Computed values

## Ba-alloyed SrTiO3 perovskite with 4 Ba on the Sr sublattice per 8 formula units, one quasi-random cell, (110) film clamped to the lattice of SrRuO3, space group Ama2, pseudocubic axes a ≤ b
LDA results
remark: the same calculation in PBEsol on the r2SCAN+rVV10 structure missed its lab check; functionals give different space groups; for one orientation of the dopants
ε∞,aa: 6.32
high-frequency dielectric constant along b: 6.32
optical dielectric constant along the c axis: 6.49

## C-alloyed CaTiO3 perovskite with 1 C on the Ti sublattice per 8 formula units, stress-free, space group P1, pseudocubic axes a ≤ b ≤ c
LDA results
remark: the same calculation in PBEsol on the r2SCAN+rVV10 structure missed its lab check
ε∞,aa: 5.48
high-frequency dielectric constant along b: 5.47
optical dielectric constant along the c axis: 5.52

## Zn-doped rock-salt CaO (8 Zn replacing Ca in 16 formula units), one quasi-random cell, stress-free, space group P1, pseudocubic axes a ≤ b ≤ c
PBEsol on r2SCAN+rVV10 geometries results
remark: this method missed its lab check
ε∞,aa: 4.56
high-frequency dielectric constant along b: 4.51
optical dielectric constant along the c axis: 4.50

## perovskite-type CaTiO3/CaHfO3 superlattice with (111) interfaces, 3 and 1 cation planes in turn, stress-free, space group P21/c, pseudocubic axes a ≤ b ≤ c
PBEsol results
remark: the same calculation in PBEsol on the r2SCAN+rVV10 structure missed its lab check
ε∞,aa: 5.73
high-frequency dielectric constant along b: 5.74
optical dielectric constant along the c axis: 5.74

## BaTiO3 in the perovskite structure with 1 H_i and 1 Ti-site Y per 8 f.u., lowest arrangement found, stress-free, space group P1, pseudocubic axes a ≤ b ≤ c
PBEsol results
remark: the same calculation in PBEsol on the r2SCAN+rVV10 structure missed its lab check
ε∞,aa: 5.49
high-frequency dielectric constant along b: 5.34
optical dielectric constant along the c axis: 5.21

## Be-doped rock-salt SrO (1 Be replacing Sr in 16 formula units), stress-free, space group R3m, pseudocubic axes a ≤ b ≤ c
PBEsol on r2SCAN+rVV10 geometries results
remark: this method missed its lab check
ε∞,aa: 3.79
high-frequency dielectric constant along b: 3.79
optical dielectric constant along the c axis: 3.79

## perovskite BaZrO3 with 1 Zr replaced by Sc and 1 O by F in a supercell of 8 formula units, lowest arrangement found, stress-free, space group Pm, pseudocubic axes a ≤ b ≤ c
PBEsol results
remark: the same calculation in PBEsol on the r2SCAN+rVV10 structure missed its lab check; its symmetry isn't settled
ε∞,aa: 4.84
high-frequency dielectric constant along b: 4.75
optical dielectric constant along the c axis: 4.89

## rutile TiO2 with 1 Ti replaced by Nd and 1 by Ta in a supercell of 16 formula units, lowest arrangement found, stress-free, space group Cm, the ideal rutile cell's axes a ≤ b
PBEsol on r2SCAN+rVV10 geometries results
remark: this method missed its lab check; the rutile cell is partly reconstructed; the rutile cell can't hold a distortion that may lower it
ε∞,aa: 6.94
high-frequency dielectric constant along b: 6.94
optical dielectric constant along the c axis: 7.97

## rutile TiO2 with 3 B for Ti and 1 interstitial B in 12 formula units, lowest arrangement found, stress-free, space group P1, the ideal rutile cell's axes a ≤ b
PBEsol results
remark: the same calculation in PBEsol on the r2SCAN+rVV10 structure missed its lab check; the rutile cell is partly reconstructed; the rutile cell can't hold a distortion that may lower it
ε∞,aa: 5.83
high-frequency dielectric constant along b: 5.49
optical dielectric constant along the c axis: 6.40

## anatase TiO2 with 4 Sb for Ti and 1 Ti vacancy in 12 formula units, lowest arrangement found, stress-free, space group P1, the ideal anatase cell's axes a ≤ b
PBEsol on r2SCAN+rVV10 geometries results
remark: this method missed its lab check
ε∞,aa: 5.24
high-frequency dielectric constant along b: 5.25
optical dielectric constant along the c axis: 5.08

## La-substituted BaZrO3 perovskite (2 La replacing Ba, 1 Ba vacancy, 8-f.u. cell), lowest arrangement found, stress-free, space group Pm, pseudocubic axes a ≤ b ≤ c
LDA results
remark: the same calculation in PBEsol on the r2SCAN+rVV10 structure missed its lab check
ε∞,aa: 4.89
high-frequency dielectric constant along b: 4.90
optical dielectric constant along the c axis: 4.95

## BaZrO3 in the perovskite structure with 1 H_i and 1 Zr-site Ga per 8 f.u., lowest arrangement found, stress-free, space group P1, pseudocubic axes a ≤ b ≤ c
PBEsol results
remark: the same calculation in PBEsol on the r2SCAN+rVV10 structure missed its lab check; its symmetry isn't settled
ε∞,aa: 4.87
high-frequency dielectric constant along b: 4.82
optical dielectric constant along the c axis: 4.90

## rock-salt MgO with 2 Sc on Mg sites and 2 N on O sites in a 16-formula-unit supercell, lowest arrangement found, stress-free, space group Fmmm, pseudocubic axes a ≤ b ≤ c
PBEsol results
remark: the same calculation in PBEsol on the r2SCAN+rVV10 structure missed its lab check
ε∞,aa: 3.58
high-frequency dielectric constant along b: 3.77
optical dielectric constant along the c axis: 3.77

## Bi-substituted BaZrO3 perovskite (2 Bi replacing Ba, 1 Ba vacancy, 8-f.u. cell), lowest arrangement found, stress-free, space group P4mm, pseudocubic axes a ≤ b ≤ c
PBEsol results
remark: the same calculation in PBEsol on the r2SCAN+rVV10 structure missed its lab check
ε∞,aa: 4.98
high-frequency dielectric constant along b: 4.98
optical dielectric constant along the c axis: 4.99

## Be-doped rock-salt ZnO (4 Be replacing Zn in 16 formula units), one quasi-random cell, stress-free, space group P1, pseudocubic axes a ≤ b ≤ c
PBEsol results
remark: the same calculation in PBEsol on the r2SCAN+rVV10 structure missed its lab check; the rock-salt cell is probably only metastable; the rock-salt cell is far from its ideal form; functionals give different forms of the rock-salt cell
ε∞,aa: 4.57
high-frequency dielectric constant along b: 4.53
optical dielectric constant along the c axis: 4.52

## perovskite KNbO3, (110) film at -2% biaxial strain, space group Amm2, pseudocubic axes a ≤ b
PBEsol results
remark: the same calculation in PBEsol on the r2SCAN+rVV10 structure missed its lab check
ε∞,aa: 5.41
high-frequency dielectric constant along b: 5.41
optical dielectric constant along the c axis: 5.99

## perovskite BaTiO3 with 1 Na for Ba and 1 Ta for Ti in 8 formula units, one quasi-random cell, stress-free, space group Cm, pseudocubic axes a ≤ b ≤ c
PBEsol on r2SCAN+rVV10 geometries results
remark: this method missed its lab check
ε∞,aa: 5.83
high-frequency dielectric constant along b: 5.83
optical dielectric constant along the c axis: 5.80

## perovskite BaZrO3 with 1 Zr replaced by Y and 1 O by F in a supercell of 8 formula units, lowest arrangement found, stress-free, space group Cm, pseudocubic axes a ≤ b ≤ c
LDA results
remark: the same calculation in PBEsol on the r2SCAN+rVV10 structure missed its lab check
ε∞,aa: 4.69
high-frequency dielectric constant along b: 4.80
optical dielectric constant along the c axis: 4.80

## Ruddlesden-Popper form of Ca4Zr3O10, (001) film at -2% biaxial strain, space group P21/c, the ideal Ruddlesden-Popper cell's axes a ≤ b
LDA results
remark: the same calculation in PBEsol on the r2SCAN+rVV10 structure missed its lab check; the Ruddlesden-Popper cell can't hold tilts that may lower it
ε∞,aa: 4.49
high-frequency dielectric constant along b: 4.49
optical dielectric constant along the c axis: 4.42

## perovskite-type CaTiO3/CaZrO3 superlattice with (111) interfaces, 2 and 2 cation planes in turn, stress-free, space group Pc, pseudocubic axes a ≤ b ≤ c
LDA results
remark: the same calculation in PBEsol on the r2SCAN+rVV10 structure missed its lab check
ε∞,aa: 5.37
high-frequency dielectric constant along b: 5.42
optical dielectric constant along the c axis: 5.42

## Sn-alloyed SrZrO3 perovskite with 4 Sn on the Zr sublattice per 8 formula units, one quasi-random cell, stress-free, space group P-1, pseudocubic axes a ≤ b ≤ c
LDA results
remark: the same calculation in PBEsol on the r2SCAN+rVV10 structure missed its lab check
ε∞,aa: 4.42
high-frequency dielectric constant along b: 4.45
optical dielectric constant along the c axis: 4.45